Calculations on ZnTaSb2 (space group R3m) with PET-OMAD-S (machine-learned potential) yield a minimum optical phonon frequency ω_min at the Γ point (imaginary modes negative) of 13.94 cm⁻¹.
With rev-vdW-DF2, we obtain for MgSnO3 (space group R3m) (+2% biaxial strain in the (0001) plane, other dimensions held) a minimum optical phonon frequency ω_min at the Γ point (imaginary modes negative) of 37.57 cm⁻¹.
Calculations on Pb2KPCl2 (space group P-6m2, hexagonal) with PBE+D3(BJ) yield a minimum optical phonon frequency ω_min at the Γ point (imaginary modes negative) of 42.17 cm⁻¹.
With PET-OMat-S (machine-learned potential), we obtain for InAlO3 (space group P63/mmc) a minimum optical phonon frequency ω_min at the Γ point (imaginary modes negative) of 91.45 cm⁻¹.
Calculations on WNiAl2 (space group Fm-3m) with DFT-r2SCAN yield a minimum optical phonon frequency ω_min at the Γ point (imaginary modes negative) of 168.0 cm⁻¹.
With r²SCAN+D4, we obtain for Ga2BP3 (space group Imm2, orthorhombic) (+3% biaxial strain in the (001) plane) a minimum optical phonon frequency ω_min at the Γ point (imaginary modes negative) of 115.8 cm⁻¹, an orientationally averaged electronic relative permittivity εr,∞ of 9.843 and a polarization-averaged long-wavelength refractive index of 3.137.
Calculations on Sc2CO (space group P-6m2, hexagonal) with SevenNet-0 (machine-learned potential) yield a minimum optical phonon frequency ω_min at the Γ point (imaginary modes negative) of 200.5 cm⁻¹.
Calculations on ZnHgCdSe3 (space group P3m1, trigonal) with PBE+D3(BJ) yield a minimum optical phonon frequency ω_min at the Γ point (imaginary modes negative) of 20.10 cm⁻¹.